Simulation summary

BaPdGa (Pbcm) | r²SCAN | average volume of barium atoms by Bader partitioning: 28.4 Å3 | average volume of palladium atoms by Bader partitioning: 24.8 Å3 | average volume of gallium atoms by Bader partitioning: 21.1 Å3
Y8P3Se4S (R-3m) | r²SCAN | optical dielectric constant (real part, 633 nm): -0.76 | Im(ε) at 633 nm: 2.5
O9P3W (Cc, monoclinic) | r²SCAN+U | formation enthalpy: -2.28 eV atom⁻¹
NaO8Pu3Rb4 (C2/m, monoclinic) | r²SCAN+U | volume magnetization μ0M: 0.53 T